DFT results

At the DFT (r2SCAN) level, Na<sub>4</sub>Sn<sub>2</sub>Si<sub>3</sub>O<sub>12</sub> [R-3c, no. 167] shows a volume of 12.3 Å³/atom.
At the DFT (r2SCAN) level, Cr<sub>3</sub>MnFe<sub>4</sub>Al<sub>8</sub>Si<sub>8</sub>H [P1, no. 1] (NM calculation) shows a volume of 11.7 Å³/atom.